We ran HSE06+D3(BJ) on a 2D slab of HfNb₂Se₆ (#12) (1 layer thick) and found that its work function φ is 5.34 eV. When a 2D slab of TaMoTe₄ (#31) (2 ML) is calculated with HSE06+D3(BJ) (remark: doubtful), the work function φ is 5.14 eV. When the (110) facet of ZrIrCuAl (#216) (film thickness 8.9 Å) is calculated with DFT (PBEsol), the work function φ is 3.96 eV. We ran DFT (PBEsol) on the (010) facet of Sc₄ZrN₅ (#71) (film thickness 6.7 Å) (remark: doubtful) and found that its work function φ is 2.53 eV. We ran mBEEF on the (100) surface of BaPd2InAl (P4/nmm) (4.6 Å film) and found that its work function φ is 2.32 eV. We ran r2SCAN meta-GGA on the (010) surface of Sc3GeTe2 (C2/c) (12.0 Å film) and found that its work function φ is 3.56 eV. We ran r2SCAN meta-GGA on the (001) facet of LaRhSi (#198) (film thickness 12.7 Å) and found that its work function φ is 3.23 eV. We ran HSEsol on the (110) facet of HfIrCoIn (#216) (film thickness 9.0 Å) (remark: doubtful) and found that its work function φ is 4.29 eV. When Bi incorporated on the Te sublattice (next to 2 V and 1 Zr) in a sheet of Zr₂VS₄Te₂ (site fraction 1/6) is calculated with HSE06 hybrid DFT (remark: doubtful: the k-mesh, or the interpolation on it, may be too coarse), the work function φ is 5.86 eV. We ran DFT (PBEsol) on the (010) surface of NbPtSi (Pnma) (5.7 Å film) and found that its work function φ is 4.69 eV. When a sheet of MnTa2S6 (C2/m) (1 layer) is calculated with DFT-LDA, the work function φ is 5.70 eV. We ran DFT-LDA on the (101̄0) facet of Sc₃ZnGa₃Ge₂ (#189) (film thickness 5.9 Å) and found that its work function φ is 3.58 eV. We ran DFT-LDA on the (10-10) surface of Ti2GaC MAX phase (P63/mmc) (10.5 Å film) and found that its work function φ is 3.77 eV. When the (100) surface of VGe2 (I4/mmm) (6.5 Å film) is calculated with r2SCAN meta-GGA, the work function φ is 4.55 eV. We ran r²SCAN+SOC on the (100) surface of ScAsTe (P4/nmm) (9.7 Å film) and found that its work function φ is 4.74 eV. When the (110) facet of InSn₃Se₄ (#123) (film thickness 8.9 Å) is calculated with HSE06 hybrid DFT, the work function φ is 4.23 eV. We ran N12 on the (100) facet of RbMnSe₂ (#119) (film thickness 3.9 Å) and found that its work function φ is 4.04 eV. We ran r2SCAN meta-GGA on the (100) facet of WTiSiGe₃ (#5) (film thickness 8.4 Å) and found that its work function φ is 4.58 eV. When the (112̄0) facet of Ti₃TaC₂N₂ (#166) (film thickness 4.6 Å) is calculated with rev-vdW-DF2, the work function φ is 4.05 eV. We ran TM on the (112̄0) facet of HfTe (#187) (film thickness 11.1 Å) and found that its work function φ is 3.57 eV. We ran WC on the (100) facet of CuHfP₂ (#129) (film thickness 10.6 Å) and found that its work function φ is 4.58 eV. When a (110) film of Sr2PdAg (about 13 Å thick, with Li for the outermost Ag) is calculated with GAM, the work function φ is 2.65 eV. We ran r2SCAN meta-GGA on the (010) facet of Hf₂CuGe₂ (#12) (film thickness 5.7 Å) and found that its work function φ is 4.25 eV. When the (110) facet of IrRh (#59) (film thickness 8.8 Å) is calculated with DFT (PBEsol), the work function φ is 5.47 eV. We ran DFT-LDA on the (110) surface of ScCo (Pm-3m) (13.0 Å film) (remark: doubtful) and found that its work function φ is 4.26 eV. We ran DFT (PBEsol) on the (101) facet of Rh₅AgIn₄ (#123) (film thickness 6.2 Å) and found that its work function φ is 4.13 eV. We ran r²SCAN+rVV10 on the (0001) facet of ScFe₆Ge₄ (#166) (film thickness 19.6 Å) (remark: not the ground state) and found that its work function φ is 5.21 eV. When the (110) facet of Zr₂NbCN₂ (#139) (film thickness 9.0 Å) is calculated with DFT-LDA, the work function φ is 2.74 eV. When the (100) facet of CrRu₂ (#12) (film thickness 13.9 Å) is calculated with r²SCAN+rVV10, the work function φ is 4.51 eV. When the (11-20) surface of TaNbC (P3m1) (4.7 Å film) is calculated with optB86b-vdW, the work function φ is 3.70 eV. When a (110)-oriented slab of YScIrZn (thickness ~10 Å, Zr replacing the outermost Sc atoms) is calculated with HSE06 hybrid DFT, the work function φ is 3.47 eV. We ran v2-sregTM on the (110) facet of Ti₃In (#225) (film thickness 6.9 Å) (remark: doubtful: the cell's symmetry or starting geometry may have kept it from a lower structure) and found that its work function φ is 4.39 eV.